Within rev-vdW-DF2, tetragonal GeS2 (germanium disulphide) [No. 137] is found to have an onset of strong absorption (10 per μm) of 3.122 eV, a reflectance at 589 nm of 24.66 %, a refractive index at 589 nm of 2.959 and a refractive index at 193 nm of 1.798. In the lab, GeS2 (amorphous) shows a refractive index of 2.2 (at 589 nm).